DFT results

When MgCdS₂ [F-43m] is calculated with r2SCAN+rVV10, the E_form is -1.21 eV atom⁻¹.

We ran DFT (PBE) on LiBe₂BS₄ [Pc] and found that its E_form is -0.89 eV atom⁻¹.

We ran r2SCAN+rVV10 on Be₄BP [I4₁/amd] and found that its E_form is -0.14 eV atom⁻¹.

When OsSbTe [P2₁/c] is calculated with r2SCAN meta-GGA, the E_form is -0.13 eV atom⁻¹.

As measured, TiO2 (tetragonal (γ)) has a formation enthalpy of -944 kJ/mol, or -3.26 eV/atom (298 K). When TiO₂ [P-31m] is calculated with r2SCANh, the E_form is -3.27 eV atom⁻¹.

We ran HSE06 hybrid DFT on CsSc(SeO₄)₂ [P-3m1] and found that its E_form is -1.58 eV atom⁻¹.

When NaCaFeH6 [F-43m] is calculated with r2SCAN meta-GGA, the E_form is -0.35 eV atom⁻¹.

When ScGe [Cmcm] is calculated with DFT (PBE), the E_form is -0.83 eV atom⁻¹.

We ran r2SCAN meta-GGA on AgTe₃ [Im-3m] and found that its E_form is -0.01 eV atom⁻¹.

In the lab, KOH(H2O)2 (phase not stated) shows a formation enthalpy of -251.2 kcal/mol (298.15 K). We ran r2SCAN+rVV10 on KOH·2H₂O [Imma] and found that its E_form is -1.26 eV atom⁻¹.

When Fe3(HPO4)2(OH)5·H2O [P1] is calculated with r2SCAN+rVV10, the E_form is -1.57 eV atom⁻¹.

We ran r2SCAN meta-GGA on CaMgNi₄H₄ [Pmn2₁] and found that its E_form is -0.24 eV atom⁻¹.

We ran r2SCAN meta-GGA on Mn₃Fe₈SiS₁₆ [P-4m2] and found that its E_form is -0.62 eV atom⁻¹.

We ran r2SCAN meta-GGA on Y₂Pt₂In [Cmmm] (without spin polarization) and found that its E_form is -1.15 eV atom⁻¹.

When LiBF4 (P3121) is measured, the formation enthalpy is -1838.4 kJ/mol (298 K). We ran r2SCAN meta-GGA on LiBF4 [Cmcm] and found that its E_form is -3.18 eV atom⁻¹.

When ZrFe₅ [P6/mmm] is calculated with r2SCAN meta-GGA, the E_form is -0.03 eV atom⁻¹.